First-principles data

Formula, System, Method, Remark, Fragmentation energy at 0 K [eV]
gas-phase dissociation SiMe(OH)⁻ → SiMe + OH⁻, -, ωB97M-V//ωB97X-D3(BJ), not checked against measurements; more diffuse functions might bind the anion more; the ion is at best metastable, 3.52
the gas-phase dissociation (CF3)2CHOH⁺ → (CF3)2COH⁺ + H, parent molecule: hexafluoroisopropanol, ωB97M-V//ωB97X-D3(BJ), not checked against measurements, 1.39